Simulation summary

amorphous SiO<sub>2</sub> film surface with an areal OH density of 4.1/nm², reaction O-H* + WCl5 → O-WCl4* + HCl at a full inhibitor layer of (dimethylamino)trimethylsilane (bound by SiMe3(NMe2) + H* → SiC3H9* + C2H7N; 2.8 per nm²), less one molecule per cell,, 10 Pa gas pressure, 1.45 nm² cell | transition-state theory on r2SCAN+rVV10 (remark: not checked against measurements; one patch of a glass that a learned potential made; the slab has a lower form; with estimated vibrations) | Arrhenius activation energy of desorption of the gaseous product (400 °C): 0.51 eV | log10 of the prefactor of desorption of the gaseous product in s⁻¹ (400 °C): 15.6 | log10 of the rate constant of desorption of the gaseous product in s⁻¹ (400 °C): 11.7
amorphous Si3N4 with 4.3 NH2 and 4.3 NH per nm², reaction NH2* + benzotriazole → C6H4N3* + NH3, 1.16 nm² cell, gas at 10 Pa | transition-state theory on r2SCAN+rVV10 (remark: not checked against measurements; its edge-sharing tetrahedra may be unusually reactive; one patch of a glass that a learned potential made; the slab has a lower form) | Arrhenius activation energy of desorption of the gaseous product (250 °C): 0.42 eV | log10 of the prefactor of desorption of the gaseous product in s⁻¹ (250 °C): 14.8 | log10 of the rate constant of desorption of the gaseous product in s⁻¹ (250 °C): 10.8